Simulation summary

At the DD-RSH-CAM level, the point defect Mo_i in stibnite (diantimony trisulfide) (remark: this charge state isn't settled) shows a distance from the Mo atom to its nearest neighbour, S (charge +6) of 2.14 Å, a distance from the Mo atom to its nearest neighbour, S (charge +5) of 2.16 Å, a distance from the Mo atom to its nearest neighbour, S (charge +3) of 2.45 Å, a distance from the Mo atom to its nearest neighbour, S (charge -2) of 2.43 Å and a distance from the Mo atom to its nearest neighbour, S (charge -3) of 2.46 Å.